Computed values

- Sr2AuAs (Fm-3m, cubic): DFT-PBEsol computed electronic band gap 0.40 eV
- Mo3TiC4 (Cmmm, orthorhombic), lattice fixed to that of Nb3TiC4: DFT-HSE06 computed electronic band gap 0.00 eV
- GaAl3P2Sb2 (P-4m2, tetragonal), ε = +2% along [001], all other strain components zero: DFT-PBEsol computed electronic band gap 0.76 eV
- SnSi3CGe3 (R3m, rhombohedral): GFN1-xTB (tight binding) computed electronic band gap 0.00 eV